First-principles data

graphite cut parallel to the (0001) plane, one impact of a neutral 30 eV Ar atom, incident along the normal, on a line that passes 0.70 Å from C at the top and 0.72 Å from C at the top, slab at 0 K by r2SCAN molecular dynamics (remark: one trajectory, not a mean) => max. Ar depth relative to the highest host atom (positive below, negative above) -0.72 Å, minimum projectile–C separation during the impact 1.63 Å, highest recoil energy among the slab's carbon atoms 4.55 eV
bare silicon (100) with p(2×2) dimer buckling, one impact of a neutral 50 eV Ar atom, incident at 75° from the normal, on a line that passes 1.56 Å from Si at the top and 1.55 Å from Si 0.7 Å below the top, slab at 0 K by r2SCAN molecular dynamics (remark: one trajectory, not a mean) => max. Ar depth relative to the highest host atom (positive below, negative above) -1.37 Å, minimum projectile–Si separation during the impact 1.79 Å, highest recoil energy among the slab's silicon atoms 3.11 eV